According to ωB97X-D3(BJ), the TS of the protolysis Ta(CH3)(OH)2Cl2(g) + H2O(g) → Ta(OH)3Cl2(g) + CH4(g) (reaction path with 2S+1 = 1) has a r(Ta–C) for the bond being broken of 2.39 Å, a MBO(Ta–C) for the breaking bond of 0.62, a r(H–O) for the bond being broken of 1.21 Å, a MBO(H–O) for the breaking bond of 0.48, a forming Ta–O bond length of 2.15 Å and a BO_Mayer(Ta–O) of the forming bond of 0.58. At the HISS level, substitutional N on the O site in amorphous In-Ga-O (In:Ga = 1:5) (E_F at the conduction band edge, referenced to half the total energies of N2 and O2) (remark: a learned potential made the glass; not checked against measurements, and a related check on crystals missed; a single hole may be bound too weakly) shows a standard deviation of the formation energy over sites, charge state 0 of 0.22 eV. According to harmonic transition-state theory on optB88-vdW//rev-vdW-DF2, SiH2Cl2* → SiH2Cl* + Cl* on Si-terminated tetragonal WSi2(112) with 8.0 Cl/nm² preadsorbed (slab area 1.24 × 10⁻¹⁴ cm² per cell) (remark: the same calculation in rev-vdW-DF2 missed its lab check on clean surfaces' barriers; the surface itself rearranges; the layer rearranges into a lower form than its reference; the layer has a lower arrangement that the search missed; the barrier may be too high, as the path starts above the reactants' lowest state; counts from the reactant's rearranged layer; the top may be too high, as its layer is in a higher form than the reactant's; may include a further rebuilding of the surface) has a log10 k_fwd (s⁻¹) at 200 °C of -11.4, a log10 k_fwd (s⁻¹) at 300 °C of -7.3 and a log10 k_fwd (s⁻¹) at 400 °C of -4.4. At the r2SCAN on r2SCAN+rVV10 geometries level, a surface Ge atom (bonded to 3 Si, and to Sn of the adsorbate; 1.5 Å below the adsorbate-free surface's top heavy atom) beside reacted Sn(NMe2)4 (turned into C8H26N4Sn (with H2 from the slab, on Ge)) on Si0.5Ge0.5(100) with every Si–Ge dimer saturated by OH (on Si) and H (on Ge), adjacent dimers in a row oppositely oriented (surface coverage 0.82 nm⁻²) (remark: one random arrangement of the alloy; other products may be lower) shows a ground-state Bader charge of Ge of -0.36 e and a Bader charge of Ge with the core hole (hole charge included) of -0.89 e. At the r2SCAN level, Ga on Si's site next to Ga on Si's site in 4H-SiC [P63mc] (in its lowest form at each charge) (remark: not checked against measurements) shows a relaxation volume for q = -1, E_F at the VBM of 8.5 Å^3, a relaxation volume ΔV_rel of the -1 charge state, Fermi energy at the conduction band edge of 8.1 Å^3, a strain derivative of the defect formation energy, dE_f/dε, for biaxial tension in the (001) plane, q = -1, E_F at the VBM of -146 meV/%, a dE_f/dε for uniaxial stress ∥ [100] (ε > 0 in tension, q = -1, E_F = E_VBM, min. over orientations) of -90 meV/% and a max. dE_f/dε over orientations (uniaxial stress ∥ [100], tensile ε > 0, q = -1, E_F = E_VBM) of 5 meV/%. According to r2SCAN, an unsupported nanowire of diameter 1.32 nm with its axis along [111], made of CoSi [P213] (periodic Co49Si49 cell of 98 atoms, current parallel to the wire, at 300 K) (remark: not checked against measurements; magnetic here, unlike the bulk, perhaps spuriously; very sensitive to the Fermi level) has a Sharvin conductance of 1.20 G₀, a specific ballistic conductance G_b/A of 0.0685 ×10¹⁵ S/m², a ballistic conductance per unit area relative to bulk of 1.02, a fraction of bulk conductivity at the same constant scattering time of 0.663 and a percentage of ballistic conductance carried by majority-spin electrons of 64 %. At the ωB97M-V//ωB97X-D3(BJ) level, the reactant complex (RC) for the abstraction Ga(CH3)3(g) + O(g) → Ga(CH2)(CH3)2(g) + OH(g) (multiplicity = 3) (remark: not checked against measurements) shows a ΔH_298 with respect to the isolated reactants of -110.5 kJ mol⁻¹. At the HSE06 level, an N dangling bond (backed by three Ga) with added F near the interface of SiO2 on the polar faces of GaN (1.1 Å into the GaN from interface 2, the N face, (000-1), of GaN against SiO2) (remark: one site in one model) shows a net spin magnetic moment in charge state 0 of 0.00 μB, a nearest-neighbor distance of the F atom, to N, charge state 0 of 1.444 Å and an IAO charge on the fluorine atom (q = 0) of -0.19 e. At the rev-vdW-DF2//r2SCAN+rVV10 level, the reaction N-SiH2(NEt2)* + NH2 → N-SiH(NH2)(NEt2)* + H (ligand's substitution by a radical; following N-H* + SiH2(NEt2)2 → N-SiH2(NEt2)* + HNEt2; the grafted Si is bonded to one NH of the surface) on β-Si3N4(0001), surface coverage 6.0 NH2 nm⁻² and 6.0 NH nm⁻² (slab model with a 1.50 nm² lateral cell) (remark: not checked against measurements; an electron probably moves on adsorption; the surface has already gained unpaired spins) shows an adsorption energy before reaction (negative if bound) of -0.62 eV. At the rev-vdW-DF2 level, adsorbed TaF on the Si-terminated (10-12) surface of TaSi2 at a preadsorbed Si coverage of 15.7 atoms nm⁻² (slab area 1.53 × 10⁻¹⁴ cm² per cell) (remark: the layer has a lower arrangement that the search missed; the layer is metastable) shows a net Bader charge of the adsorbate of 0.63 e, a ΔΦ_ads of 0.11 eV and a top harmonic vibrational frequency of the adsorbed species of 588 1/cm. At the PBEsol ΔSCF on r2SCAN+rVV10 geometries level, a C atom (in C14H20HfO; bonded to H, 2 C and Hf; one of 3 alike) of reacted Hf(MeCp)2Me(OMe) (rearranged) on adsorbate-free Mo(110) (surface coverage 0.65 nm⁻²) (remark: not checked against measurements; other products may be lower) shows a core-level C 1s binding-energy shift (relative to C bonded to H, 2 C and Hf in gaseous Hf(MeCp)2Me(OMe), a weighted mean over 8 such atoms, after adding the adsorbate-free surface's work function) of -0.52 eV. At the harmonic transition-state theory on r2SCAN+rVV10//rev-vdW-DF2 level, the reaction Hf(CH3O)(MeCp)2(NH2)* + H* → Hf(MeCp)2(NH2)* + CH3OH* on Hf/N-terminated HfN(100) (remark: the same calculation in rev-vdW-DF2 missed its lab check on barriers; the barrier may be too low, as DFT didn't follow the whole path; the barrier may be far too high, as the path may not begin at the reactant's lowest pose) shows a common logarithm of the rate constant of the forward reaction in s⁻¹ per site, at 200 °C and unit coverages of -24.2, a common logarithm of the rate constant of the forward reaction in s⁻¹ per site, at 300 °C and unit coverages of -17.6, a common logarithm of the rate constant of the forward reaction in s⁻¹ per site, at 400 °C and unit coverages of -13.0 and a log10 of the site-normalized backward rate constant in s⁻¹ at unit coverages, 300 °C of 1.4. At the PW6B95-D3(BJ)//ωB97X-D3(BJ) level, the abstraction Ta(CH3O)5(g) + F(g) → Ta(CH3O)4(HCHO)(g) + HF(g) (remark: the same calculation in ωB97M-V missed its lab check on transition metals' reaction enthalpies) shows a ΔH_rxn at 298 K of -174.0 kJ mol⁻¹. According to HSE06, a silicon substitutional on selenium in orthorhombic Sb2Se3 [Pnma] (Wyckoff position 4c, coordinated by 3 Sb at an average distance of 2.87 Å) has a (4+/2+) CTL above the VBM of 0.59 eV, a (4+/2+) CTL below the CBM of 0.85 eV, a (2+/0) CTL above the VBM of 0.76 eV, a (2+/0) CTL below the CBM of 0.68 eV, a (0/2-) CTL above the VBM of 1.03 eV and a (0/2-) CTL below the CBM of 0.41 eV. According to HSE06, a tantalum substitutional on hafnium in HfO2 [Pca21] (charge 0, spin 1/2, about C1 symmetry, nucleus: Ta with 7 O at 2.02 to 2.25 Å, part of the defect and with the most spin) (remark: the electron may be partly the host's own) has a Voronoi spin population of the atom of 0.709 electrons, a l = 0 projected spin population in the atom's PAW sphere of 0.081 electrons, an atomic p spin population ρ_p (PAW sphere) of 0.002 electrons, an integrated d spin density inside the atomic PAW sphere of 0.700 electrons and a f component of the site's PAW-sphere spin magnetisation of 0.001 electrons. According to HSE06, a Si vacancy near the Al2O3/Si(001) interface (8.6 Å into the Si from interface 2, the lower (001) face of Si against Al2O3, at a site bonded to 4 Si) (remark: one site in one model; one charge is only metastable; a nearby site is lower; a lower state of another sort isn't counted; not converged with the cell's size; this method missed its lab check) has a (-2/-3) charge transition level above the Si VBM of 1.35 eV, a CTL (-2/-3) depth below the Si CBM of -0.22 eV, a thermodynamic charge-state transition energy (-2/-3) measured from the valence band top of amorphous Al2O3 of 4.75 eV and a separation between the amorphous Al2O3 conduction-band edge and the -2/-3 trap level, E_C − E_t of 0.69 eV. According to HISS, an O vacancy near the interface of monoclinic ZrO2(001) on amorphous SiO2 (d = 3.5 Å from interface 2 into the monoclinic ZrO2 layer, site with 3 Zr nearest neighbours) (remark: one site in one model; the defect moves or rebonds away from this site; a nearby site is lower; a lower state of another sort isn't counted; the same calculation in HSE06 missed its lab check) has a Fermi level above the monoclinic ZrO2 VBM at which charge states +2 and +1 have equal formation energy of 4.70 eV. At the r2SCAN+rVV10 level, the etch step (*NH)2(*O)SiF + HF(g) + H2O(g) → (*NH)2SiF2 + *OH + H2O(g) (HF breaking the Si-O back bond, with H2O as the proton's relay) on amorphous Si2N2O with NH2, OH and NH surface densities of 1.7, 3.4 and 3.4 nm⁻², respectively (starting coordination of the Si site: 1 F at 1.59 Å + 1 O at 1.64 Å + 2 N at 1.69, 1.71 Å, scissile bond 1.64 Å, A_cell = 1.18 nm²) (remark: not checked against measurements; a proton is already shared or passed in the adsorbed state; one patch of a glass that a learned potential made; one site of one small amorphous model; the surface is metastable, as it has a lower form) shows a coadsorption energy E_coads of both reactant molecules (negative = bound) of -1.68 eV. At the DD-RSH-CAM level, interstitial Ar in Al4Sb3As [P-43m] (an ordered alloy) (remark: a lower state may be missing; this method missed its lab check) shows an only stable charge state of 0.00 e. According to harmonic transition-state theory on optB88-vdW//rev-vdW-DF2, the loss of one O atom from adsorbed O3 to the Ru(10-15) surface, leaving O2* and O*, at an oxygen precoverage of 8.9 atoms per nm² (slab area 1.35 × 10⁻¹⁴ cm² per cell) (remark: the same calculation in rev-vdW-DF2 missed its lab check on clean surfaces' barriers; an adsorbed state may be short-lived; it may split as it lands; the layer rearranges into a higher form than its reference, and a lower one may exist; the search may have missed a lower arrangement of the layer; the barrier may be far too high, as the top wasn't joined to the reactant; no saddle, as the path falls straight to the products) has a log10 k_fwd (s⁻¹) at 200 °C of 10.5, a log10 k_fwd (s⁻¹) at 300 °C of 10.9 and a log10 k_fwd (s⁻¹) at 400 °C of 11.3. At the HISS level, a Si dangling bond (backed by three Si, a centre of the Pb family) with B in place of the Si near the interface of SiO2 on Si0.75Ge0.25(110) strained to Si (0.8 Å into the Si0.75Ge0.25 from interface 2) (remark: one site in one model; the same calculation in HSE06 missed its lab check) shows a thermodynamic charge-state transition energy (0/-1) from the valence band top of Si0.75Ge0.25 of 1.12 eV. At the PW6B95-D3(BJ)//ωB97X-D3(BJ) level, the reactant complex of the gas-phase reaction Hf(CH3CH(CH3)O)4 + SiH3NHSiH3 → Hf(CH3CH(CH3)O)3(N(SiH3)2) + CH3CH(CH3)OH (singlet; second reactant: a molecular model of an imide bridge; surface modeled: silicon nitride) (remark: not checked against measurements) shows a ΔH_298 with respect to the isolated reactants of -61.9 kJ mol⁻¹. According to HSE06 on r2SCAN+rVV10 geometries, non-polar orthorhombic HfO2 (space group Pbcn) doped with 12.5 cat.% Ce (epitaxially strained to the (111) plane of the polar phase at +2% biaxial strain, in its own lowest-energy orientation, single Hf28Ce4O64 SQS) (remark: not checked against measurements) has a computed band-gap energy (counting any defect levels) of 3.9 eV. According to r2SCAN, an O atom (bonded to 1 In, 1 Ga and 2 Zn; to 1 Ga and 3 Zn without the defect; 2.77 Å from the defect) at interstitial H (charge -1; as H on metal; nearest metals Zn at 1.6 Å, Zn at 1.7 Å, Ga at 3.0 Å, Ga at 3.1 Å and Zn at 3.6 Å) in a-In–Ga–Zn–O with cation ratio In:Ga:Zn = 1:1:4 (remark: not checked against measurements; a learned potential made the glass; usually not the lowest form at this charge; without the cell's charged background, about 0.2 eV higher per unit of positive charge; with the core hole its sign may differ) has an O 1s binding energy shift without final-state effects, relative to the O average in the defect-free film of -0.25 eV and a defect-induced initial-state shift in the O 1s binding energy of the same atom of -0.18 eV.